Computed values

At the RPBE ΔSCF on r2SCAN+rVV10 geometries level, an O atom (bonded to C, and to Al of the surface) of intact adsorbed HCOOH on clean NiAl(110) (at a coverage of 1.08/nm²) (remark: not checked against measurements) shows an O 1s BE shift (after adding the work function of the surface without adsorbates, reference: O attached to C in HCOOH vapor) of -3.54 eV.